Computed values

formula  system  theory  remark  result
atomic H adsorbed on Ru(10-15) precovered with 2.2 tmm per nm²  1.35 nm² cell, tmm: trimethylenemethane  rev-vdW-DF2  this method missed its lab check on clean surfaces; the layer rearranges into a lower form than its reference; the layer has a lower arrangement that the search missed; the search may have missed a lower arrangement of the layer  formation energy (against H2(g)) -0.67 eV; change in adsorption energy from the clean surface (positive if weaker) -0.03 eV
cyclo[C(CH2CH3)CH2CH2CHCH] adsorbed on Rh(100)  -  optB88-vdW//rev-vdW-DF2  the same calculation in rev-vdW-DF2 missed its lab check  formation energy (against CH4(g) and H2(g)) 4.39 eV
HCOO adsorbed on Mo(110) precovered with 2.7 N(CH3)2 per nm²  1.12 nm² cell  rev-vdW-DF2  this method missed its lab check on clean surfaces  formation energy (against H2O(g), CH4(g) and H2(g)) -0.27 eV; change in adsorption energy from the clean surface (positive if weaker) -0.11 eV
CH$_{2}$CH$_{2}$I on F-precovered Ir(111) (11.6 F/nm²)  1.03 nm² cell  rev-vdW-DF2  this method missed its lab check on clean surfaces  formation energy (against CH4(g), HI(g) and H2(g)) -0.70 eV; change in adsorption energy from the clean surface (positive if weaker) -1.12 eV